Within ωB97X-D3(BJ), GaH(C2H5)2 + AlH3 → GaH2(C2H5) + AlH2(C2H5) (gas-phase ligand exchange) is found to have a reaction entropy at 298 K and 1 bar of 28.0 J/(mol K) and a zero-point contribution to the reaction enthalpy of 1.4 kJ/mol.
Within PBEsol on HSE06 geometries, the W(Hf)-Mg(Hf) associate in ordered Hf0.5Zr0.5O2 in Pc (polar orthorhombic phase, Hf and Zr in alternate (001) planes, charge +1, spin 1/2, about C1 symmetry, nucleus: O with 2 Hf at 2.02 to 2.20 Å and 1 Zr at 2.16 Å, 2.64 Å from the atom with the most spin) is found to have an isotropic ¹⁷O hyperfine coupling a of -7.25 MHz, an axial ¹⁷O hyperfine coupling b (A∥ = a + 2b) of -15.4 MHz, a quadrupole coupling eQVzz/h of ¹⁷O of 1.58 MHz and a net spin on the atom (in its Voronoi cell) of 0.097 electrons.
The P(Ge)-Al(Ge) associate in hexagonal GeO2 (charge 0, C1 symmetry, local vibrational mode: the 3rd highest of 12, mainly a stretch of O-P) was studied in RPBE at r2SCAN's lattice (remark: its lab check passed, but had no case like this), where its harmonic wavenumber equals 994 cm-1.
Within DFT (r2SCAN), InAs in F-43m ([11-2] shear on (111) at fixed hydrostatic p = 8 GPa, other σij relaxed, σ and ε taken with respect to the unsheared state at p) (remark: on a coarse k-mesh that may miss the band edges) is found to have a band gap (at r2SCAN's highest stress) of 0.05 eV.